Computed values

Crystal, Symmetry, System, Theory, Remark, "Equilibrium activation energy of diffusion by Pd vacancies, from its most stable site (Pd-rich) [eV]", "Equilibrium activation energy of diffusion by Pd vacancies, from its most stable site (Si-rich) [eV]"
Pd2Si, "P-62m, #189", "Cu dissolved, chemical-potential range limited by precipitation of the pure elements or by vacancies forming spontaneously, without other compounds as competing phases", optB86b-vdW on r2SCAN geometries, the same calculation in r2SCAN missed its lab check, 3.69, 1.46